First-principles data

We ran HSE06 ΔSCF on r²SCAN geometries on Zn on Ti's site in rutile TiO2 (P42/mnm) (charge -2, atom: Ti with 6 O at 1.88 to 2.00 Å, 2.9 Å from the defect) (remark: such values missed their lab check, which had only other elements) and found that its core-level Ti 2p binding-energy shift (relative to the perfect crystal) is -0.22 eV.
When a Ti atom (bonded to 2 O at 1.74 to 1.86 Å and 2 N at 1.96 to 2.00 Å; 1.6 Å from the defect's centre; 1.0 Å outside the electrode's outer plane) at a Ti vacancy (in the electrode's outer plane) in a stack of TiN(001)/a-HfO<sub>2</sub>/TiN(001) MIM structure with 5.2 added oxygen atoms per nm² is calculated with r²SCAN ΔSCF (remark: atoms' shifts narrowly missed their lab check; one small model of the interface; the stack has a lower, rebuilt form; atoms move off their sites), the core-level Ti 2p binding-energy shift (relative to the same atom without the defect) is 0.21 eV.
We ran r²SCAN ΔSCF on the titanium-oxygen pair (Ti<sub>Hf</sub>–O<sub>i</sub>) in monoclinic HfO<sub>2</sub> (P2<sub>1</sub>/c) (charge 0, on the O site with 3 Hf at 2.04 to 2.14 Å, atom: Ti with 7 O at 1.89 to 2.38 Å, part of the defect) (remark: such values missed their lab check, which had only other elements) and found that its core-level Ti 2p binding-energy shift (relative to Ti on Hf's site at charge 0) is -0.03 eV, its initial-state part of the Ti 2p shift (relative to Ti on Hf's site at charge 0) is 0.03 eV and its final-state (screening) part of the Ti 2p shift (relative to Ti on Hf's site at charge 0) is -0.06 eV.
We ran r²SCAN ΔSCF on a Ti atom (bonded to 1 O at 2.02 Å and 5 N at 2.03 to 2.22 Å; bonded to the added O; in the electrode's outer plane against the amorphous HfO2) at interstitial O (2.0 Å into the amorphous HfO2 from the electrode's outer plane) in a stack of amorphous HfO2 and amorphous SiO2 between TiN(001) electrodes with 1.7 more O per nm² (remark: atoms' shifts narrowly missed their lab check; one small model of the interface; includes a wider rearrangement of the stack; atoms move off their sites) and found that its core-level Ti 2p binding-energy shift (relative to the same atom without the defect) is 0.52 eV.
When a Ti atom (bonded to 3 N at 2.08 to 2.09 Å and 2 O at 2.17 to 2.29 Å; 3.5 Å from the defect's centre; in the electrode's outer plane that the polarization points towards) at F on O's site (2.0 Å into the orthorhombic Hf0.5Zr0.5O2 from the electrode's outer plane that the polarization points towards) in a stack of TiN(111)/orthorhombic Hf<sub>0.5</sub>Zr<sub>0.5</sub>O<sub>2</sub>/TiN(111) stack with 5.6 additional O atoms per nm² is calculated with LAK ΔSCF on r²SCAN geometries (remark: atoms' shifts narrowly missed their lab check; one small model of the interface; the oxide has a head-to-head domain wall), the core-level Ti 2p binding-energy shift (relative to the same atom without the defect) is -0.16 eV.